Simulation summary

We ran DFT (r2SCAN) on Cl substituting for O in HfZr3O in R-3m (1 in 7) and found that its a-axis length is 6.474 Å, its cell parameter along the c axis is 7.929 Å, its ⟨dNN⟩ (dopant site, 6-fold coordination) is 2.462 Å and its relative change in volume per atom is 2.816 %.

We ran DFT (r2SCAN) on Ni₆In₂SnSb in Pmm2, No. 25 and found that its a-axis length is 4.154 Å, its unit-cell edge length b is 5.144 Å and its cell parameter along the c axis is 7.195 Å.

When the point defect Pt(Ir) in BaIr₂Ga₉ in P6/mmm, No. 191 (1 of 4 replaced) is calculated with DFT (r2SCAN), the a-axis length is 8.129 Å, the cell parameter along the c axis is 4.060 Å, the ⟨dNN⟩ (dopant site, 3-fold coordination) is 2.352 Å and the relative change in volume per atom is 0.787 %.

We ran DFT (r2SCAN) on the point defect In(Ni) in Ni₂GeO₄ (nickel germanate) in Fd3̄m, No. 227 (1 of 8 replaced) and found that its a-axis length is 8.325 Å, its ⟨dNN⟩ (dopant site, 6-fold coordination) is 2.147 Å and its relative change in volume per atom is 3.792 %.

We ran DFT (r2SCAN) on the point defect Hg(Zn) in YHfZn₂ in P4/mmm, No. 123 (1 of 16 replaced) and found that its a-axis length is 3.408 Å, its cell parameter along the c axis is 6.919 Å, its ⟨dNN⟩ (dopant site, 13-fold coordination) is 3.156 Å and its relative change in volume per atom is 1.033 %.

We ran DFT (r2SCAN) on the point defect Pb(In) in LiZrPdIn in F4̄3m, No. 216 (1 of 8 replaced) and found that its a-axis length is 6.526 Å, its ⟨dNN⟩ (dopant site, 8-fold coordination) is 2.859 Å and its relative change in volume per atom is 0.745 %.

We ran hybrid DFT (HSE06) on SrCrO₄ (strontium chromate) in I4₁/a, No. 88 and found that its a-axis length is 5.195 Å and its cell parameter along the c axis is 12.39 Å.

When Ga substituting for Pb (site 1 of 2) in Pb3Cd2S5 in C2/m (1 in 9) is calculated with DFT-PBEsol, the a-axis length is 6.977 Å, the unit-cell edge length b is 4.005 Å, the cell parameter along the c axis is 16.39 Å, the ⟨dNN⟩ (dopant site, 6-fold coordination) is 2.582 Å and the relative change in volume per atom is -2.165 %.